Calculated properties

1. ZrCl3⁺ + SiH3⁻ channel in the electron-impact ion-pair dissociation of gas-phase Zr(SiH3)Cl3: CCSD(T)//ωB97X-D3(BJ) (remark: not checked against measurements) 0 K thermochemical threshold energy 8.87 eV
2. isolated neutral P–Hf atom pair, lowest electronic state found, relative to the separated-atom limit: scalar-relativistic MP2 (remark: not checked against measurements; lacks spin-orbit coupling, which matters here) interatomic potential energy U(r) at r = 0.9 Å 190.0 eV, interatomic potential energy U(r) at r = 1 Å 119.5 eV, interatomic potential energy U(r) at r = 1.1 Å 75.24 eV, interatomic potential energy U(r) at r = 1.4 Å 19.02 eV, interatomic potential energy U(r) at r = 1.5 Å 11.05 eV, interatomic potential energy U(r) at r = 1.6 Å 5.750 eV
3. rutile TiO2, P42/mnm phase, (001) film, biaxial strain of -0.5%: HSE06 on r²SCAN+rVV10 geometries (remark: not checked against measurements) theoretical band gap Eg 3.41 eV
4. atomic F adsorbate on the Si-terminated CoSi2 (111) facet, least strongly bound atom of the F adlayer (4.0 nm⁻², 2 per cell), lowest-energy site, other adatoms remaining on the surface: rev-vdW-DF2 F height above the topmost atoms of the clean surface 1.61 Å, F–Si nearest-neighbour distance 1.63 Å, distance between F and its nearest F neighbour in the adsorbed layer 3.78 Å, q_Bader(F) -0.83 e
5. reaction RuF2(CO)4(g) → RuF2(CO)3(g) + CO(g): B2GP-PLYP-D3(BJ)//ωB97X-D3(BJ) (remark: not checked against measurements) dissociation energy at 0 K 1.03 eV
6. ligand-exchange pathway from ZrF4 + Al(C2H5)3 to Zr(C2H5)F3 + Al(C2H5)2F in the gas phase: ωB97X-D3(BJ) length of the newly formed Zr–C bond in the first product 2.19 Å, Mayer bond order of the new Zr-C bond in the first product 0.98, Hirshfeld partial charge on the Zr atom of the first product 0.93 e, newly formed Al–F bond distance in product 2 1.67 Å, MBO(Al–F) for the new bond in the second product 1.06, Hirshfeld charge on Al in the second product 0.63 e
7. aqueous-phase rupture of the In–O linkage in In(OH)2(H2O)-OIn(OH)2(H2O), a cluster mimicking In2O3, by HF2⁻ in the presence of NH4⁺, 1 M preassembled etchant plus 3 more explicit water molecules, initial binding of the incoming ligand at the metal, not the lowest channel identified: r²SCAN-D4/SMD//B3LYP-D4 (remark: this method missed its lab check; the metal has fewer neighbors than in many solids, so may react far more easily than its film; the metal may hold too few waters; ωB97M-V's barriers on metals are below measured ones; forms with a further bridge, which can be much lower, were left out) Gibbs energy of activation at 25 °C taken as the largest increase from the reactants or any preceding minimum 55.3 kJ/mol
8. Al(111) substrate with a pseudomorphic V coating, 2-monolayer film: r²SCAN+rVV10 Φ 3.93 eV, nearest-neighbour distance between first-layer atoms and substrate Al atoms 2.70 Å, absolute value of the Hirshfeld-projected spin moment per atom, top layer 1.82 μ_B, d-band center of the top layer relative to the Fermi level 0.74 eV
9. amorphous SiBCN with 8% H (modelled as Si28B24N54C8H10), reaction Si-N + HF → Si-F + H-N of one molecule with one Si-N bond, at one 1.67 Å bond picked as typical, with the attacked Si bonded to 3 N and 1 C, and the leaving N to 3 Si at angles of 124° and 140° to the bond: r²SCAN on r²SCAN+rVV10 geometries (remark: the same calculation in r2SCAN+rVV10 missed its lab check on reaction energies; the glass is a bond-switching model; other bonds change too; this glass's gap and easiest reactions may be those of defects; the molecule falls apart with no barrier; the attacked bond doesn't fully break) product-state energy with the free molecule plus empty glass as the zero of energy (negative = more stable) 0.35 eV
10. θ-TaN(0001), with a full layer of NH in the places of the next N, HfCl4 adsorbed, surface cell area 0.89 nm², p = 10 Pa: transition-state theory on optB88-vdW//r²SCAN+rVV10 (remark: not checked against measurements; its electronic state is in doubt) log10 of the equilibrium fractional coverage by the intact molecule at 250 °C, ignoring reactions -2.2
11. bixbyite In2O3 in Ia-3, Zn on In's site next to interstitial H, charge +1, spin 1/2, on the In site with 6 O at a mean 2.19 Å, about C1 symmetry, nucleus: H with 1 O at 0.98 Å, part of the defect, 5.14 Å from the atom with the most spin: PBEsol on HSE06 geometries A_iso(¹H) -0.07 MHz, ¹H anisotropic hyperfine constant b (A∥ = a + 2b) 0.43 MHz, spin density integrated over the atom's Voronoi cell 0.000 electrons
12. single Re atom on suspended monolayer h-BN with a six-atom nanopore (one ring missing): RPBE on r²SCAN+rVV10 geometries (remark: the same calculation in r2SCAN+rVV10 missed its lab check) ΔE at the most stable site, relative to an adatom on the defect-free sheet -5.99 eV
13. amorphous In-Ga-Zn oxide (In:Ga:Zn = 5:1:6), O atom (bonded to 2 In and 2 Zn at 1.98 to 2.18 Å), defect-free, quenched sample 3: LAK on r²SCAN geometries (remark: such values missed their lab check; a learned potential made the glass) nuclear quadrupole coupling constant C_Q of ¹⁷O 3.85 MHz
14. Ruddlesden-Popper phase Ca2TiO4, Pbca film, -2% equibiaxial strain in the (001) film plane, a ≤ b in the ideal Ruddlesden-Popper cell setting: DFT-LDA (remark: the same calculation in r2SCAN+rVV10 missed its lab check; r2SCAN+rVV10 missed a lab check of how strain shifts anatase's soft mode) frequency of the a-polarised soft phonon 113 cm-1, frequency of the soft mode polarized along b 113 cm-1, c-axis soft-mode frequency 318 cm-1, fractional soft-mode contribution to ε_ion along a 0.29, Δε_soft/ε_ion along b 0.29, soft-mode fraction of the ionic dielectric constant along c 0.13
15. hydroxylated (-111) surface of monoclinic HfO2 with 2.3 terminal and 2.3 bridging OH groups per nm², C atom (in C7H9Ru; bonded to 2 H and 2 C) of the adsorbed product of the step O-H* + Ru(EtCp)(dmpd) → O-Ru(EtCp)* + Hdmpd (dmpd = 2,4-dimethylpentadienyl), adsorbed at a surface density of 0.76 × 10¹⁴ per cm²: r²SCAN ΔSCF on r²SCAN+rVV10 geometries (remark: its lab check passed, but had no case like this; the product may have lower forms) binding energy Eb of the carbon 1s level with respect to the vacuum level of the surface without adsorbates (calibrated to one measured line) 290.29 eV
16. dissociative ionization of gaseous MoCl(OH) into Mo(OH) + Cl⁺ + 2 e⁻ by electron impact: CCSD(T)//ωB97X-D3(BJ) (remark: not checked against measurements) 0 K thermochemical threshold energy 17.13 eV
17. Hf(NMe2)4 adsorbed on bare Si0.5Ge0.5(100), with buckled dimers (p(2×2)), adsorbed as the whole molecule, 0.82 per square nanometre: r²SCAN+rVV10 (remark: this method missed its lab check; one random arrangement of the alloy; a bond of the surface opens) E_ads (negative for stable adsorption) -4.15 eV
18. bare TiN(100), pentanenitrile adsorbed, 1.16 nm² cell: transition-state theory on r²SCAN+rVV10 (remark: not checked against measurements) Ea(molecular desorption, 250 °C) in the Arrhenius rate law 0.97 eV, log₁₀ of the Arrhenius prefactor for desorption of the intact molecule, in s⁻¹, at 250 °C 17.6, log10 k_des (k_des in s⁻¹) for desorption of the intact molecule at 150 °C 6.0, log10 k_des (k_des in s⁻¹) for desorption of the intact molecule at 250 °C 8.3, log10 k_des (k_des in s⁻¹) for desorption of the intact molecule at 350 °C 9.7, log10 k_des (k_des in s⁻¹) for desorption of the intact molecule at 450 °C 10.8
19. O interstitial in amorphous InGaZnO4, at a site where it rests at charge 0 as a peroxide ion, with O bonded to Ga at 1.96 Å, Zn at 2.07 Å, In at 2.38 Å, and O bonded to Ga at 2.05 Å, Ga at 2.12 Å, In at 2.38 Å: HISS (remark: a learned potential made the glass; not checked against measurements, and a related check on crystals missed; a single hole may be bound too weakly; one site in one model; includes a lasting rearrangement of the glass) U_eff -1.04 eV
20. bulk NiCl2 in R-3m, etch reaction NiCl2(s) + 2 PEt3(g) → NiCl2(PEt3)2(g): ωB97M-V//r²SCAN+rVV10 (remark: only r2SCAN+rVV10 has a lab check's verdict; another spin state is close in energy) energy of the overall reaction per atom removed -0.49 eV
21. amorphous phase of In-Ga-Zn-O with 1:2:1 cation stoichiometry, Ga atom (with a share of the trapped electrons; neighbours O at 1.89, 1.91 and 2.00 Å; nearest metal In at 2.76 Å; 1.65 Å from the defect) at an O vacancy (charge 0; the missing O was bonded to 1 In, 2 Ga and 1 Zn; nearest metals Ga at 1.6 Å, In at 1.7 Å, Ga at 2.5 Å, Zn at 2.6 Å and In at 3.8 Å): LAK on r²SCAN geometries (remark: such values missed their lab check; a learned potential made the glass; the sign means little, as η is near 1) ⁷¹Ga quadrupolar coupling constant C_Q -23.0 MHz, quadrupolar asymmetry parameter ηQ 0.91
22. gas-phase dissociative ionization e⁻ + RuCp(CO)2 → Ru(CO)2⁺ + Cp + 2 e⁻: r²SCAN-D4//ωB97X-D3(BJ) (remark: not checked against measurements) 0 K thermochemical threshold energy 11.63 eV
23. dissociation of adsorbed MoO(OH)Cl2 into MoO2Cl2* and H* on Si-terminated Mo3Si(110): RPBE//rev-vdW-DF2 (remark: this method puts whole depositions too far uphill) reaction energy with each species adsorbed separately 0.32 eV
24. one In atom on free-standing monolayer 1T-SnS2 with one S vacancy in the upper face: HSE06+rVV10 on r²SCAN+rVV10 geometries (remark: not checked against measurements) energy barrier for penetration through the sheet from above, measured from the landing site 1.80 eV, crossing barrier from the lower face to the upper face, with the landed adatom as initial state 2.02 eV, trans-sheet penetration energy barrier measured from the deepest adsorption or binding site 1.99 eV